Crystal	Space group	Case	Functional	Result
CuPt-type InGaAs2	-	+4.5% biaxial strain in the (0001) plane	PET-OMat-S (machine-learned potential)	min. optical phonon freq. at Γ (imag. as negative) 46.62 1/cm
Cd1 Li2 Pd1	#225	-	LDA	min. optical phonon freq. at Γ (imag. as negative) 104.1 1/cm
Fe1 Mn1 Pd3 Pt3	#10	-	MACE-MPA-0 (machine-learned potential)	min. optical phonon freq. at Γ (imag. as negative) 64.36 1/cm
Hf1 O6 Pb2 Zr1	#123	-	MACE-MPA-0 (machine-learned potential)	min. optical phonon freq. at Γ (imag. as negative) -149.0 1/cm
Al2 As3 Ga1	#156	-	PET-MAD-S 1.6+D3(BJ) (machine-learned potential)	min. optical phonon freq. at Γ (imag. as negative) 62.24 1/cm
Ge1 Si1	#8	at 1 GPa	GFN1-xTB (tight binding)	min. optical phonon freq. at Γ (imag. as negative) 74.84 1/cm
Ba2 O9 Sr1 Zr3	#123	-	GGA-PBE	min. optical phonon freq. at Γ (imag. as negative) -34.05 1/cm
Co2 K1 O6 Y1	#123	-	MACE-MPA-0 (machine-learned potential)	min. optical phonon freq. at Γ (imag. as negative) -96.72 1/cm
SnZn3O4	P3m1	-	GGA-PBEsol	min. optical phonon freq. at Γ (imag. as negative) 11.93 1/cm
Ga7AlN6Sb2	Pm	-	MACE-MPA-0 (machine-learned potential)	min. optical phonon freq. at Γ (imag. as negative) 49.96 1/cm
Mg1 O2 Zn1	#166	-2.25% uniaxial strain along [0001]	PBE+U+D3(BJ)-ATM	min. optical phonon freq. at Γ (imag. as negative) 175.6 1/cm; relative permittivity εr (electronic contribution, averaged over directions) 4.006
AsSbSTe2	Pm	-	MACE-MPA-0 (machine-learned potential)	min. optical phonon freq. at Γ (imag. as negative) -78.28 1/cm
O2 Sc2 Te1	#139	-	GGA-PBEsol	min. optical phonon freq. at Γ (imag. as negative) 65.17 1/cm
O2 Ti1	#154	-1.6% biaxial strain in the (0001) plane	rev-vdW-DF2	min. optical phonon freq. at Γ (imag. as negative) 56.06 1/cm
Mg3ZnO4	Pm-3m	at 20 GPa	GGA-PBEsol	min. optical phonon freq. at Γ (imag. as negative) 196.7 1/cm; relative permittivity εr (electronic contribution, averaged over directions) 3.543
Au1 Cu1 In1	#216	-	PET-OMAD-S (machine-learned potential)	min. optical phonon freq. at Γ (imag. as negative) 111.5 1/cm
Al2 As1 P1	#115	+3.6% shear strain between [100] and [001]	LDA	min. optical phonon freq. at Γ (imag. as negative) 118.8 1/cm
Ir3Ni5Ge2Si6	Pm	-	PET-OMat-S (machine-learned potential)	min. optical phonon freq. at Γ (imag. as negative) 67.59 1/cm
Ba2 O6 Te1 Zn1	#225	-1% biaxial strain in the (001) plane	PET-OMAD-S (machine-learned potential)	min. optical phonon freq. at Γ (imag. as negative) 56.79 1/cm
famatinite-type Ga3AlAs4	-	+1% biaxial strain in the (100) plane	r²SCAN	min. optical phonon freq. at Γ (imag. as negative) 84.04 1/cm
TaNbP2	Imm2	-3% biaxial strain in the (010) plane	GGA-PBEsol	min. optical phonon freq. at Γ (imag. as negative) 173.4 1/cm
Ga1 Se1	-	sheet, +1.5% biaxial strain in its plane	PET-OMat-S (machine-learned potential)	min. optical phonon freq. at Γ (imag. as negative) 53.31 1/cm
WMoO6	P4mm	-	GGA-PBE	min. optical phonon freq. at Γ (imag. as negative) -171.0 1/cm
Co1 Ge2 Mn2 Rh1	#187	-	PET-OMat-S (machine-learned potential)	min. optical phonon freq. at Γ (imag. as negative) 74.87 1/cm
Nb1 Si4 Ti3	#47	-	PET-MAD-S 1.6 (machine-learned potential)	min. optical phonon freq. at Γ (imag. as negative) -68.96 1/cm
Al2 As1 Sb1	#156	-2% biaxial strain in the (0001) plane	PET-OMAD-S (machine-learned potential)	min. optical phonon freq. at Γ (imag. as negative) 56.15 1/cm
CsHgIBr2	P4/mmm	-	PET-OMAD-S (machine-learned potential)	min. optical phonon freq. at Γ (imag. as negative) 10.33 1/cm
Ge1 Si3	#115	+1.2% biaxial strain in the (100) plane	GGA-PBE	min. optical phonon freq. at Γ (imag. as negative) 125.5 1/cm
cubic BaTiO3	#221	-0.8% uniaxial strain along [110]	rigid-ion Morse (force field)	min. optical phonon freq. at Γ (imag. as negative) 190.8 1/cm
Co6 Mo1 Zr1	#25	-	EAM (force field)	min. optical phonon freq. at Γ (imag. as negative) 52.12 1/cm
C2 Si1 Ti1	#186	-1.5% uniaxial strain along [0001]	GGA-PBE	min. optical phonon freq. at Γ (imag. as negative) 86.00 1/cm; relative permittivity εr (electronic contribution, averaged over directions) 12.62; n_avg (long-wavelength limit, mean over directions) 3.552
Cs2Sr2Cl3Br3	P-4m2	-	MACE-MPA-0 (machine-learned potential)	min. optical phonon freq. at Γ (imag. as negative) 18.40 1/cm